Computed values

formula  space group  case  functional  remark  result
Ga4AlAs5(100) surface  Imm2, no. 44  8.1 Å film  HSE06@PBE  doubtful: the k-points may have missed a band edge, or a crossing of bands  conduction band minimum below the vacuum level 3.78 eV
Cr23C6-type Ni23B6  -  platinum dopant on a nickel site (Pt_Ni) (next to 4 Ni), 1 in 23  GGA-PBE  doubtful  density of electronic states g(E) within roughly 0.4 eV on either side of the Fermi level 1.045 states/eV per atom; spin polarisation near the Fermi level -13.14 %; total spin moment ms of the cell 2 Bohr magnetons
Al2InB3Sb3As3  Cm  -  GGA-PBEsol  -  ΔEf 0.31 eV/atom
MoTe4Br  P-1  -  LDA  -  computed lowest direct bandgap 0.769 eV
LaTe3  Cmcm, no. 63  2D sheet, 1 layer  PBE+D3(BJ)  doubtful  density of electronic states g(E) within roughly 0.2 eV on either side of the Fermi level 0.233 states/eV per atom
ScInSi2O7  C2, no. 5  -  SevenNet-0 (machine-learned potential)  -  bulk modulus K 150 GPa
Pt3SSe5  Cm  sheet, 2 layers  r2SCAN+rVV10  doubtful  ionization energy 5.01 eV
BiSbSTe2  R3m, no. 160  -  PBE+D3(BJ)  -  cell volume per atom 29.5 Å^3/atom